Calculated properties

crystal & symmetry & theory & shear modulus [GPa] & elastic modulus (E) [GPa] & Poisson coefficient & theoretical density [g cm⁻³] & B [GPa] & Ranganathan–Ostoja-Starzewski anisotropy index & observed \\
\hline
CaIrN & P4$_2$/mmc & r2SCAN meta-GGA & 58.6 & 151 & 0.29 & 8.23 & 87.4 & 4.7 & - \\
Cu$_2$Cr$_3$SbS$_8$ & R$\bar{3}$m & r2SCAN meta-GGA & 48.4 & 124 & 0.28 & 4.36 & 92.6 & 0.16 & - \\
Ni$_2$CoSbO$_6$ & P1 & r2SCAN+U & 84.7 & 222 & 0.31 & 6.30 & 194 & 0.04 & - \\
SrTeSe$_3$ & Pnma & r2SCAN+rVV10 & 25.8 & 66.2 & 0.28 & 5.58 & 50.3 & 0.60 & - \\
Sr$_4$RuO$_6$ & R$\bar{3}$c & r2SCAN meta-GGA & 55.8 & 142 & 0.28 & 5.59 & 105 & 0.20 & - \\
Mg$_5$TiAu$_6$ & Immm & r2SCAN meta-GGA & 37.8 & 100 & 0.33 & 10.7 & 96.7 & 1.3 & - \\
Ni$_3$P$_2$Se$_8$ & P$\bar{3}$m1 & r2SCAN+rVV10 & 10.1 & 26.2 & 0.29 & 4.69 & 20.5 & 2.7 & - \\
Ta$_2$Nb$_6$W & P$\bar{1}$ & r2SCAN meta-GGA & 43.8 & 122 & 0.39 & 11.5 & 193 & 0.57 & - \\
CoPt$_2$ & P$\bar{3}$m1 & r2SCAN meta-GGA & 91.9 & 244 & 0.33 & 17.6 & 231 & 1.0 & - \\
La$_4$CoSn$_2$ & P2$_1$/m & r2SCAN meta-GGA & 18.4 & 48.2 & 0.31 & 6.47 & 40.9 & 2.2 & - \\
BaSr$_5$Ca$_2$ & Pbam & r2SCAN meta-GGA & 5.6 & 14.5 & 0.30 & 2.51 & 12.1 & 3.6 & - \\
WCr$_2$Ni$_9$ & P4/mmm & r2SCAN meta-GGA & 101 & 262 & 0.29 & 9.99 & 211 & 0.69 & - \\
FeB-type ZrSi & - & r2SCAN meta-GGA & 99.2 & 244 & 0.23 & 5.61 & 149 & 0.33 & density 5.56 g/cm³ (B27 orthorhombic) \\
Sr$_4$CoO$_6$ & R$\bar{3}$c & r2SCAN+U & 58.7 & 148 & 0.26 & 5.35 & 101 & 0.13 & - \\
Ti$_5$PdZn$_4$ & Pmmm & r2SCAN meta-GGA & 60.2 & 155 & 0.29 & 6.56 & 123 & 1.5 & - \\
Fe3(BO3)2 & Pnnm & r2SCAN+U & 53.9 & 144 & 0.33 & 4.33 & 143 & 0.29 & - \\
Y$_3$MgRh$_8$ & R3m & r2SCAN meta-GGA & 66.3 & 176 & 0.32 & 8.97 & 166 & 0.29 & - \\
Nb$_2$SeS$_3$ & R$\bar{3}$m & r2SCAN+rVV10 & 24.8 & 62.9 & 0.27 & 4.83 & 37.3 & 7.1 & - \\
ScZr$_2$As & Cmcm & r2SCAN meta-GGA & 54.2 & 138 & 0.27 & 5.94 & 97.7 & 0.47 & - \\
Y$_{10}$RhAl$_3$ & P6$_3$/mmc & r2SCAN meta-GGA & 23.7 & 62.1 & 0.31 & 4.61 & 54.1 & 0.25 & - \\
Mn$_2$IrPt$_9$ & P4/mmm & r2SCAN meta-GGA & 91.5 & 244 & 0.33 & 19 & 244 & 0.23 & - \\
CaPd2Bi & Fm-3m & r2SCAN meta-GGA & 23.4 & 64.2 & 0.37 & 9.43 & 84.7 & 0.78 & - \\
TlLaSe$_2$ & R$\bar{3}$m & r2SCAN+rVV10 & 21.5 & 54.9 & 0.28 & 6.57 & 41.0 & 1.0 & - \\
HfTiZn$_4$ & F$\bar{4}$3m & r2SCAN meta-GGA & 77.8 & 192 & 0.23 & 8.73 & 120 & 0.01 & - \\
Sr3Ge2As4 & P21/c & r2SCAN+rVV10 & 33.4 & 81.7 & 0.22 & 4.81 & 48.7 & 0.67 & - \\
YCoP & P6$_3$/mmc & r2SCAN meta-GGA & 64.8 & 167 & 0.29 & 5.87 & 127 & 0.14 & - \\
YMg$_{15}$ & P$\bar{6}$m2 & r2SCAN meta-GGA & 19.7 & 50.7 & 0.29 & 2.01 & 39.5 & 0.74 & - \\
MnAs$_2$Te$_4$ & C2/m & r2SCAN+rVV10 & 14.3 & 36.8 & 0.29 & 5.98 & 27.1 & 4.3 & - \\
Sc$_3$IrZn$_8$ & R3m & r2SCAN meta-GGA & 64.7 & 161 & 0.25 & 7.62 & 105 & 0.04 & - \\
La3Rh2Zn2Si4 & Immm & r2SCAN meta-GGA & 68.5 & 169 & 0.23 & 6.55 & 104 & 0.33 & - \\
Ba$_5$Zn$_4$Al & P4/mmm & r2SCAN meta-GGA & 16.2 & 39.6 & 0.22 & 4.73 & 23.4 & 0.27 & - \\
Y$_2$Ag$_3$ZnAl$_4$ & P$\bar{4}$m2 & r2SCAN meta-GGA & 37.3 & 98.2 & 0.32 & 5.75 & 89.8 & 0.24 & - \\